Computed values

At the one-shot HSE06 on r²SCAN+rVV10 orbitals and geometries level, a free-standing (001) film of 4 cation layers cut from monoclinic (P21/c) Hf0.5Zr0.5O2 (Hf and Zr in alternate planes, with 2 × (O replaced by 2 F) on each face per 27 Å² cell) (remark: not checked against measurements; the k-mesh can miss a band edge) shows an electron affinity (E_vac − bulk EC), higher-E_vac face of 4.71 eV and an electron affinity from the bulk CBM at the surface with the lower vacuum level of 4.66 eV.

According to one-shot HSE06 on r²SCAN+rVV10 orbitals and geometries, a free-standing (100) slab of antipolar orthorhombic (Pbca) ZrO₂ with 6 cation layers (NH₃ adsorbed on both surfaces at 2 per 27 Å² each, indexed to lattice parameters 10.1, 5.3 and 5.1 Å) (remark: not checked against measurements; sensitive to the arrangement of H; the k-mesh can miss a band edge) has a χ (bulk CBM, two-surface average) of -0.17 eV.

According to r²SCAN+rVV10, a free-standing (111) slab of polar orthorhombic (Pca21) HfO₂ with 5 cation layers (polar axis ∥ c, double-sided NH₃ adsorption at 1 per 45 Å² per face) (remark: not checked against measurements; sensitive to the arrangement of H; the k-mesh can miss a band edge) has a bulk-based EA of the positively polarized surface of 0.11 eV and an EA (bulk band edge, negative polar face) of 2.08 eV.

According to r²SCAN+rVV10, a free-standing rutile (P42/mnm) TiO₂(110) slab with 4 cation layers (2×1 in-plane cell, uptake of 2 NH₃ per face per 38 Å²) (remark: not checked against measurements; sensitive to the arrangement of H; the k-mesh can miss a band edge) has a χ (bulk CBM, two-surface average) of 2.32 eV.

At the one-shot HSE06 on r²SCAN+rVV10 orbitals and geometries level, a substrate-free alpha-Al₂O₃ film (R-3c corundum) with (11-20) orientation and 5 layers of cations (indices in the a, b, c = 4.8, 4.8, 13.0 Å setting, adsorbate-free) (remark: not checked against measurements; the k-mesh can miss a band edge) shows a χ (bulk CBM, two-surface average) of 1.52 eV.

At the one-shot HSE06 on r²SCAN+rVV10 orbitals and geometries level, a free-standing (111)-cut slab of CaF₂-type CeO₂ (Fm-3m) containing 4 cation planes (bare surfaces) (remark: not checked against measurements; one-shot gaps come out too wide in this compound; the k-mesh can miss a band edge) shows a χ (bulk CBM, two-surface average) of 2.76 eV.

According to HSE06 on r²SCAN+rVV10 geometries, a free-standing (110) film of 5 cation layers cut from zinc blende (F-43m) AlN (indices in the a, b, c = 4.4, 4.4, 4.4 Å setting, adsorbate-free) (remark: not checked against measurements; the k-mesh can miss a band edge) has a χ (bulk CBM, two-surface average) of 2.49 eV.